compound; case; theory; remark; result
bare (100) face of MgO; "C atom (bonded to 3 H and N; one of 8 alike) of intact adsorbed Hf(NMe2)4, areal coverage of 0.71 per square nanometer"; PBEsol ΔSCF on r2SCAN+rVV10 geometries; its lab check passed, but had no case like this; C 1s binding energy (referenced to the vacuum level of the adsorbate-free surface, calibrated to one measured line) 289.97 eV
polar Pca2₁ phase of HfO2 with 3.12 cat.% Ca and compensating vacancies on 1.56% of O sites; (111)-oriented film, ε = 0% (biaxial), one Hf31CaO63 special quasirandom structure, monodomain, x1 along the long cell axis, x3 along P referenced to fluorite; r2SCAN+rVV10; not checked against measurements; "elastic modulus C44 93 GPa; elastic modulus C55 90 GPa; elastic modulus C66 128 GPa"
CH3CHCH on the mixed hafnium/nitrogen-terminated HfN (100) surface; -; optB88-vdW//rev-vdW-DF2; "the same calculation in rev-vdW-DF2 missed its lab check; the program warned about an electronic state"; formation energy referenced to gas-phase CH4 and H2 2.25 eV
bare (-111) surface of monoclinic HfO2; "surface Hf atom (bonded to 6 O, and to F of the adsorbate; 1.0 Å below the adsorbate-free surface's top heavy atom; one of 3 alike) beside reacted NF3 (split into NO (with O from the slab, with no bond to the surface) and 3 × F (on Hf)), areal coverage of 0.76 per square nanometer"; PBEsol ΔSCF on r2SCAN+rVV10 geometries; "its lab check passed, but had no case like this; its calibration, in a metal, may not carry over; other products may be lower; less sure for a transition metal in a compound"; Hf 4f7/2 binding energy (referenced to the vacuum level of the adsorbate-free surface, calibrated to one measured line) 21.40 eV
Ru(0001) with 1.0 F/nm² on the terrace; etch step *RuO2 + *F → RuO2F(g) (the Ru is an adatom, and takes F from the terrace), surface area of 1.01 nm² per cell; rev-vdW-DF2//r2SCAN+rVV10; "not checked against measurements; a higher saddle may lie on the way; a structure isn't fully relaxed; its electronic state is in doubt"; "Ea 0.44 eV; reverse activation barrier relative to the adsorbed products 0.72 eV"
the gas-phase dissociative electron attachment e⁻ + AlMe2(CH2Ph) → AlMe(CH2Ph) + CH3⁻; -; r2SCAN-D4//ωB97X-D3(BJ); not checked against measurements; thermochemical threshold at 0 K 3.39 eV
clean (010)-oriented α-MoO3 slab; ligand transfer O* + MoF6 → O-MoF5* + F*, which hands F to a top Mo atom (originally bonded to 6 O), surface area of 1.29 nm² per cell; RPBE//r2SCAN+rVV10; "not checked against measurements; the slab may be too thin"; "initial-state adsorption energy E_ads (negative values indicate binding) 0.36 eV; reaction energy with the separated reactants as the zero of energy 1.56 eV"
(2×1)-reconstructed Si(100) surface with each dimer atom capped by a single H; band of the antisymmetric Si-Cl stretch of Cl bonded to Si (one mode per cell) at the reacting site after the step Si-H* + Si(nPr)Cl3 → Si-Si(nPr)Cl2* + HCl, in-plane cell area of 1.2 nm²; GGA-PBEsol; "not checked against measurements; the product may have lower forms; rough, from few k-points"; per-cell infrared absorption intensity summed over x and y in the surface plane 150 km/mol